crystal & symmetry & system & functional & remark & result \\
\hline
m-HfO$_2$ & - & C$_{\mathrm{O}}$, charge +3, spin 1/2, on the O site with 3 Hf at a mean 2.08 Å, about C1 symmetry, nucleus: O with 4 Hf at 2.12 to 2.28 Å, 2.52 Å from the atom with the most spin & PBEsol on HSE06 geometries & - & ¹⁷O isotropic hyperfine coupling constant -11.2 MHz; b(¹⁷O) in A∥ = a + 2b -3.39 MHz; nuclear quadrupole coupling constant of ¹⁷O -0.99 MHz; atomic spin population (Voronoi partitioning) 0.027 electrons \\
bixbyite In$_2$O$_3$ & - & (Ti$_{\mathrm{In}}$–O$_{\mathrm{i}}$) defect complex, charge 0, spin 1/2, on the In site with 6 O at a mean 2.19 Å, about C1 symmetry, nucleus: O with 1 Ti at 1.95 Å, 1 O at 2.04 Å and 2 In at 2.12 to 2.23 Å, 2.04 Å from the atom with the most spin & r2SCAN on HSE06 geometries & this charge is never the stable one; in a test radical the isotropic part was over 25% off the all-electron value & ¹⁷O isotropic hyperfine coupling constant -92.7 MHz; b(¹⁷O) in A∥ = a + 2b -72.7 MHz \\
alpha-Al$_2$O$_3$ & R-3c & (C$_{\mathrm{Al}}$–V$_{\mathrm{O}}$) defect complex, charge 0, spin 1/2, about C1 symmetry, nucleus: O with 1 C at 1.47 Å and 3 Al at 1.90 to 2.21 Å, 1.47 Å from the atom with the most spin & r2SCAN on HSE06 geometries & this charge is never the stable one; in a test radical the isotropic part was over 25% off the all-electron value & ¹⁷O isotropic hyperfine coupling constant -18.0 MHz; b(¹⁷O) in A∥ = a + 2b -8.65 MHz \\
orthorhombic Si$_2$N$_2$O & Cmc2$_1$ & (O$_{\mathrm{N}}$–V$_{\mathrm{Si}}$) defect complex, charge -2, spin 1/2, about C1 symmetry, nucleus: O with 2 Si at 1.62 Å, part of the defect, 3.04 Å from the atom with the most spin & HSE06 hybrid DFT & - & ¹⁷O isotropic hyperfine coupling constant 2.01 MHz; b(¹⁷O) in A∥ = a + 2b -0.24 MHz; nuclear quadrupole coupling constant of ¹⁷O -4.94 MHz; quadrupole asymmetry parameter 0.33; atomic spin population (Voronoi partitioning) -0.001 electrons \\
α-quartz SiO2 & P3221 & Zr on Si's site next to a vacancy of Si, charge -1, spin 1/2, about C1 symmetry, nucleus: O with 1 O at 1.32 Å and 1 Zr at 2.42 Å, part of the defect and with the most spin & HSE06 hybrid DFT & - & ¹⁷O isotropic hyperfine coupling constant -51.9 MHz; b(¹⁷O) in A∥ = a + 2b -114 MHz; nuclear quadrupole coupling constant of ¹⁷O 17.9 MHz; quadrupole asymmetry parameter 0.62; atomic spin population (Voronoi partitioning) 0.660 electrons; PAW-sphere s spin population of the atom 0.011 electrons \\
rutile (TiO$_2$) & - & F$_{\mathrm{O}}$, charge 0, spin 1/2, about Cs symmetry, nucleus: O with 3 Ti at 1.88 to 2.02 Å, 2.02 Å from the atom with the most spin & r2SCAN on HSE06 geometries & in a test radical the isotropic part was over 25% off the all-electron value & ¹⁷O isotropic hyperfine coupling constant 5.06 MHz; b(¹⁷O) in A∥ = a + 2b -2.58 MHz \\
monoclinic ordered Hf$_{0.5}$Zr$_{0.5}$O$_2$ & Pc & (C$_{\mathrm{O}}$–V$_{\mathrm{O}}$) defect complex, polar orthorhombic phase, Hf and Zr in alternate (001) planes, charge +3, spin 1/2, on the O site with 1 Hf and 2 Zr at a mean 2.11 Å and the O site with 2 Hf and 1 Zr at a mean 2.11 Å, about C1 symmetry, nucleus: O with 2 Hf at 2.13 to 2.28 Å and 2 Zr at 2.16 to 2.22 Å, 2.69 Å from the atom with the most spin & HSE06 hybrid DFT & - & ¹⁷O isotropic hyperfine coupling constant -6.18 MHz; b(¹⁷O) in A∥ = a + 2b -5.57 MHz; nuclear quadrupole coupling constant of ¹⁷O -0.69 MHz; quadrupole asymmetry parameter 0.54; atomic spin population (Voronoi partitioning) 0.038 electrons; PAW-sphere s spin population of the atom 0.001 electrons \\
ZnO (zinc oxide) & - & (Cu$_{\mathrm{Zn}}$–N$_{\mathrm{O}}$) defect complex, charge +2, spin 1, about Cs symmetry, nucleus: O with 4 Zn at 1.92 to 2.02 Å, 3.93 Å from the atom with the most spin & DD-PBE0 on HSE06 geometries & rough, as it's sensitive to the k-mesh & ¹⁷O isotropic hyperfine coupling constant -1.42 MHz; b(¹⁷O) in A∥ = a + 2b -0.32 MHz \\
monoclinic ZrO2 & P21/c & Cu on Zr's site, charge +2, spin 3/2, about C1 symmetry, nucleus: O with 3 Zr at 2.08 to 2.18 Å and 1 O at 2.28 Å, 4.97 Å from the atom with the most spin & r2SCAN on HSE06 geometries & a lower, rearranged state exists; the ground state is unsure; in a test radical the isotropic part was over 25% off the all-electron value & ¹⁷O isotropic hyperfine coupling constant -19.7 MHz; b(¹⁷O) in A∥ = a + 2b -14.6 MHz \\
monoclinic InGaZnO$_4$ (indium gallium zinc oxide) & P2/m & (H$_{\mathrm{i}}$–O$_{\mathrm{i}}$) defect complex, Ga and Zn ordered in rows, charge 0, spin 1/2, about C1 symmetry, nucleus: O with 1 Ga at 1.82 Å and 2 Zn at 2.05 to 2.20 Å, with the most spin & DD-PBE0 on HSE06 geometries & this charge is never the stable one & ¹⁷O isotropic hyperfine coupling constant -39.2 MHz; b(¹⁷O) in A∥ = a + 2b -109 MHz; nuclear quadrupole coupling constant of ¹⁷O -10.4 MHz; atomic spin population (Voronoi partitioning) 0.670 electrons \\